bond scission of adsorbed CH₃NC(CH₂)O that gives CH₃NC(CH)O* and H* on ruthenium (101̄1)
functional: rev-vdW-DF2
carbon-hydrogen distance in the activated complex (bond being broken): 1.57 Å
imaginary frequency of the transition state (magnitude, rigid slab): 832 cm-1
Bader charge on the adsorbate in the transition state (net): -0.74 e
ZPE(TS) − ZPE(reactant state): -0.13 eV

bond scission of adsorbed CH₃CH(CH₂)OH that gives CH₃C(CH₂)OH* and H* on molybdenum (110)
functional: rev-vdW-DF2
carbon-hydrogen distance in the activated complex (bond being broken): 1.44 Å
imaginary frequency of the transition state (magnitude, rigid slab): 799 cm-1
Bader charge on the adsorbate in the transition state (net): -0.70 e
ZPE(TS) − ZPE(reactant state): -0.17 eV

bond scission of adsorbed CHCHCC(C)O that gives CCHCC(C)O* and H* on iridium (211)
functional: rev-vdW-DF2
carbon-hydrogen distance in the activated complex (bond being broken): 1.51 Å
imaginary frequency of the transition state (magnitude, rigid slab): 862 cm-1
Bader charge on the adsorbate in the transition state (net): -0.84 e
ZPE(TS) − ZPE(reactant state): -0.14 eV

reaction Ti(CH3)2Cp2* → Ti(cyclo[CCHCHCHCH])(CH3)2(Cp)* + H* on Si-terminated C54-TiSi2(111) precovered with 17.6 Ti per nm², A = 1.82 nm²
functional: rev-vdW-DF2
remark: the program warned about an electronic state; the barrier may be too low, as DFT didn't follow the whole path
carbon-hydrogen distance in the activated complex (bond being broken): 1.44 Å
imaginary frequency of the transition state (magnitude, rigid slab): 941 cm-1
Bader charge on the adsorbate in the transition state (net): -2.84 e
ZPE(TS) − ZPE(reactant state): -0.09 eV

the reaction CH3C(O)NCH* + O* → CH3C(O)NC* + OH* on Rh(111)
functional: rev-vdW-DF2
carbon-hydrogen distance in the activated complex (bond being broken): 1.46 Å
H···O distance in the TS geometry (bond making): 1.19 Å
imaginary frequency of the transition state (magnitude, rigid slab): 1438 cm-1
Bader charge on the adsorbate in the transition state (net): -1.04 e
ZPE(TS) − ZPE(reactant state): -0.18 eV